HSE06-D3(BJ)//r2SCAN+rVV10 with a ωB97M-V cluster correction run on single-silanol-terminated (101) surface of α-cristobalite SiO2 with a hydroxyl density of 4.9 nm⁻², etch step (*O)SiF(CH3)2 + HF(g) + NH3(g) → *OH + NH3(g) + SiF2(CH3)2(g) (HF breaking the last Si-O back bond, with NH3 as the proton's relay), supercell cross-section 1.63 nm² (remark: not checked against measurements; a proton is already shared or passed in the adsorbed state) finished: total adsorption energy of the two co-adsorbed reactants (negative for exothermic adsorption) = -1.72 eV